DFT results

With a collision-limit estimate on r²SCAN-D4//PBE0-D3(BJ), we obtain for the gas-phase reaction Pt(CO)3(PMe3) → Pt(CO)2(PMe3) + CO (remark: not checked against measurements) a log10 of an upper bound on the high-pressure rate constant in s⁻¹ (200 °C) of 8.9, a log10 of an upper bound on the high-pressure rate constant in s⁻¹ (300 °C) of 10.6 and a log10 of an upper bound on the high-pressure rate constant in s⁻¹ (400 °C) of 11.8.
Calculations on a boron-on-silicon substitution adjacent to a carbon self-interstitial (B_Si–Cᵢ) in 4H-SiC (4H polytype, charge -1, Cs symmetry, local vibrational mode: the 3rd highest of 3, mostly of atoms other than the defect's C and B, in a phonon gap) with HSE06 at r²SCAN's lattice (remark: its lab check passed, but had no case like this) yield a harmonic wavenumber of 712 cm-1.
Calculations on (Al, Ta) co-doped monoclinic HfO₂ (P21/c) with 6.25% Al and 6.25% Ta on the cation sites (stress-free, Hf₂₈Al₂Ta₂O₆₄ SQS supercell, one configuration) with r2SCAN (remark: not checked against measurements) yield a shortest edge of the pseudocubic cell of 5.087 Å, a middle edge of the pseudocubic cell of 5.124 Å and a longest edge of the pseudocubic cell of 5.298 Å.
With DD-PBE0 on HSE06 geometries, we obtain for a zirconium self-interstitial (Zrᵢ) in monoclinic ZrO₂ (P2₁/c, #14) (spin-1/2 center with charge +3 and roughly C1 symmetry) a net spin on all the O atoms of 0.23 electrons and a net spin on all the Zr atoms of 0.77 electrons.
Calculations on a carbon-on-oxygen substitution (CO) in monoclinic HfO₂ (3-fold Hf-coordinated O site, mean distance 2.08 Å, total magnetic moment 1 μB for q = +3 and 0 μB for q = +2) with HSE06 (remark: it has rearranged away from the named sites; one charge is never the lowest (negative U); the spin is unsure) yield a mass-weighted displacement ΔQ between the charge states (+3/+2) of 2.37 amu^½ Å and a largest displacement of an atom between the charge states (+3/+2) of 0.14 Å.
Calculations on (C_O + F) near the a-SiO₂/a-InGaZnO₄ interface (model 2) (depth in a-InGaZnO₄ = 6.6 Å, relative to interface 1) with r2SCAN (remark: one site in one model; shallow levels aren't counted; includes a wider rearrangement of the stack) yield a stable charge across the gap of amorphous InGaZnO4 of 3 e.
Calculations on the gas-phase insertion TiBr4 + SiF2 → Ti(SiBrF2)Br3 with ωB97X-D3(BJ) yield a Ti-Br distance (broken bond, in the product) of 3.86 Å, a Ti-Br Mayer bond order (broken bond, in the product) of 0.06, a Ti-Si distance (new bond in the product) of 2.49 Å, a Ti-Si Mayer bond order (new bond in the product) of 0.92, a Si-Br distance (new bond in the product) of 2.19 Å and a Si-Br Mayer bond order (new bond in the product) of 1.20.
Calculations on the reaction SiCl3N(C(CH3)(NCH3))(CH3)* → SiCl2N(C(CH3)(NCH3))(CH3)* + Cl* on Co/Si-terminated CoSi(100) with harmonic transition-state theory on optB88-vdW//rev-vdW-DF2 (remark: the same calculation in rev-vdW-DF2 missed its lab check on barriers; a lower, chelated state may have been missed; DFT didn't follow the whole path) yield a log10 of the forward rate constant in s⁻¹ (200 °C) of 9.5, a log10 of the forward rate constant in s⁻¹ (300 °C) of 10.0 and a log10 of the forward rate constant in s⁻¹ (400 °C) of 10.3.
Calculations on dissociative electron attachment to gas-phase Nb(OH)₃ producing Nb(OH)₂⁻ and OH with PBE0-D3(BJ)//ωB97X-D3(BJ) (remark: not checked against measurements; a ground state's spin is unsure) yield a thermochemical threshold energy at 0 K of 3.96 eV.
With PBEsol, we obtain for polar orthorhombic (Pca21) ZrO2 with Al on 6.25% of the cation sites and compensating vacancies on 1.56% of the O sites ((001) film at -1% biaxial strain, one quasi-random Zr30Al2O63 cell, single domain, axis 1 the long one and 3 along the polarization as counted from fluorite) (remark: not checked against measurements) an elastic constant C11 of 345 GPa, an elastic constant C22 of 378 GPa, an elastic constant C33 of 391 GPa, an elastic constant C23 of 137 GPa, an elastic constant C13 of 109 GPa and an elastic constant C12 of 151 GPa.
With r2SCAN, we obtain for an interstitial sulfur atom (Sᵢ) in cubic ScAl₃ (Pm3̄m, #221) (minimum-energy S site, 5 Al in the coordination shell, with Al dislodged from host lattice sites) a vibrational energy ħω of S in the fixed host (lowest of three modes) of 16 meV, a vibrational energy ħω of S in the fixed host (middle of three modes) of 16 meV and a vibrational energy ħω of S in the fixed host (highest of three modes) of 45 meV.
With transition-state theory on r²SCAN-D4//PBE0-D3(BJ), we obtain for the gas-phase reaction GeH3(OiPr) → GeH2 + iPrOH (remark: not checked against measurements) a log10 of the high-pressure rate constant in s⁻¹ (200 °C) of -10.4, a log10 of the high-pressure rate constant in s⁻¹ (300 °C) of -6.3 and a log10 of the high-pressure rate constant in s⁻¹ (400 °C) of -3.3.
With RPBE, we obtain for Ta5 cluster on Cu(111) (putative global minimum, unreacted with the surface) (remark: the same calculation in r2SCAN+rVV10 missed its lab check) a binding energy per atom against isolated adatoms (positive if bound) of 2.31 eV, an energy to detach one atom as an isolated adatom of 3.04 eV, an energy per atom relative to the bulk metal of 1.84 eV and a binding energy per atom against free atoms (positive if bound) of 5.64 eV.
With HSE06 on r²SCAN+rVV10 geometries, we obtain for La-doped zinc-blende AlN (25% of cations replaced) (stress-free, Al₃₆La₁₂N₄₈ SQS supercell, one configuration) (remark: not checked against measurements) a highest filled level relative to the wurtzite phase's (aligned at the anions) of -0.31 eV and a lowest empty level relative to the wurtzite phase's (aligned at the anions) of 0.65 eV.
With r²SCAN molecular dynamics, we obtain for the Al knock-on in Al₂O₃ (α-Al2O3 structure type, 6 coordinating O atoms, supercell of 190 atoms at 0 K, initial momentum approx. 3° off one of its bonds in the direction of that neighbour, 3° from the vector to a coordinating atom, polar angle 115° from c, O atom 1.9 Å ahead lying 0.1 Å off the recoil line, individual trajectory with initial kinetic energy 39.1 eV) a potential energy over the perfect crystal's (at 3.37 fs) of 6.57 eV, a potential energy over the perfect crystal's (at 4.73 fs) of 14.62 eV, a potential energy over the perfect crystal's (at 7.75 fs) of 12.87 eV, a potential energy over the perfect crystal's (at 11 fs) of 14.16 eV, a potential energy over the perfect crystal's (at 15.86 fs) of 20.86 eV and a potential energy over the perfect crystal's (at 24.1 fs) of 20.21 eV.
With HSE06 on r²SCAN geometries, we obtain for an H atom (neighbours Ga at 1.65 Å (which has 3 O), In at 1.98 Å (5 O); nearest O at 2.62 and 2.73 Å) at an O vacancy holding one H (charge -1; as H on metal; the missing O was bonded to 2 In, 1 Ga and 1 Zn; nearest metals Ga at 2.0 Å, In at 2.2 Å, In at 2.2 Å, Zn at 2.3 Å and In at 3.4 Å) in amorphous In-Ga-Zn-O (In:Ga:Zn = 5:1:3) (remark: such values missed their lab check, which had only other elements; a learned potential made the glass; it may ionize in a larger cell; metals trap two of the electrons, and in HSE06 such forms are almost never as stable as charge +1) a quadrupole coupling C_Q of ²H of 0.073 MHz and a field-gradient asymmetry η of 0.18.
Calculations on a Zn atom (neighbours O at 1.91 and 1.91 Å; nearest metal Zn at 2.61 Å; 2.23 Å from the defect) with the most spin in its sphere at an O vacancy holding one H (charge 0; as H on metal; the missing O was bonded to 4 Zn; nearest metals Zn at 1.7 Å, Zn at 2.1 Å, Zn at 2.2 Å, Zn at 2.7 Å and Ga at 3.2 Å) in amorphous gallium zinc oxide with an atomic Ga:Zn ratio of 1:5 with HSE06 on r²SCAN geometries (remark: a learned potential made the glass; it may ionize in a larger cell; this form is never the stable one in HSE06) yield a net s spin on the atom (in its PAW sphere) of 0.124 electrons, a net p spin on the atom (in its PAW sphere) of 0.056 electrons and a net d spin on the atom (in its PAW sphere) of 0.003 electrons.
Calculations on a Zn atom (bonded to 4 O at 1.88 to 1.98 Å) in a-InGaZnO₄ (low density, 5.24 g/cc) (defect-free quenched configuration #4) with r²SCAN with semicore states (remark: such values missed their lab check; a learned potential made the glass) yield a quadrupole coupling C_Q of ⁶⁷Zn of 18.8 MHz.
With r²SCAN on HSE06 geometries, we obtain for an interstitial hydrogen atom (Hᵢ) in tetragonal HfSiO₄ (I4₁/amd, #141) (charge 0, spin 1/2, about C2 symmetry, nucleus: O with 1 Si at 1.64 Å and 2 Hf at 2.14 to 2.21 Å, 2.04 Å from the atom with the most spin, mean of 2 alike) (remark: this charge is never the stable one; in a test radical the isotropic part was over 25% off the all-electron value) an isotropic ¹⁷O hyperfine coupling a of -44.2 MHz and an axial ¹⁷O hyperfine coupling b (A∥ = a + 2b) of -11.1 MHz.
Calculations on a C atom (in C3H9O3Si; bonded to 3 H and O; one of 3 alike) of the adsorbed product of the step O-H* + SiPh(OMe)3 → O-Si(OMe)3* + C6H6 on a-SiO₂ functionalized with OH at 4.1 groups/nm² (0.69 nm⁻² coverage) with r²SCAN ΔSCF on r²SCAN+rVV10 geometries (remark: not checked against measurements; one small patch, and a learned potential made the glass; the surface is metastable, as it has a lower form; the product may have lower forms) yield a core-level C 1s binding-energy shift (relative to C bonded to 3 H and O in gaseous SiPh(OMe)3) of 0.05 eV, an initial-state part of the C 1s shift (relative to C bonded to 3 H and O in gaseous SiPh(OMe)3) of 0.55 eV and a final-state (screening) part of the C 1s shift (relative to C bonded to 3 H and O in gaseous SiPh(OMe)3) of -0.50 eV.
Calculations on the gas-phase reaction Rh(allyl)(C2H4)2 + H2 → RhH(C2H4)2 + propene with transition-state theory on PBE0-D3(BJ) (remark: not checked against measurements; the saddle lies below the separated products; oxidative addition wasn't searched) yield a log10 of the rate per molecule in s⁻¹ under 100 Pa of the co-reactant (200 °C) of -1.2, a log10 of the rate per molecule in s⁻¹ under 100 Pa of the co-reactant (300 °C) of -0.4 and a log10 of the rate per molecule in s⁻¹ under 100 Pa of the co-reactant (400 °C) of 0.2.
With PBEsol on r²SCAN geometries, we obtain for vacancy-assisted nickel migration in cubic ZrN (Fm3̄m, #225) (replacing nitrogen, with a nitrogen-site vacancy as its partner) (remark: not checked against measurements) a solute-vacancy binding energy (positive if they attract) of 0.06 eV.
Calculations on NH₂NH* → NH₂N* + H* on Ru(101̄1) with harmonic transition-state theory on RPBE//rev-vdW-DF2 yield a log10 of the forward rate constant in s⁻¹ (200 °C) of 3.3, a log10 of the forward rate constant in s⁻¹ (300 °C) of 5.3, a log10 of the forward rate constant in s⁻¹ (400 °C) of 6.6 and a log10 of the backward rate constant in s⁻¹ (300 °C, per site at unit coverages) of 1.7.
Calculations on gaseous AsF2Cl (name: chlorodifluoroarsine) with ωB97X-D3(BJ) yield a Hirshfeld charge on the As atom of 0.50 e, a Hirshfeld charge on each F atom of -0.19 e and a Hirshfeld charge on the Cl atom of -0.12 e.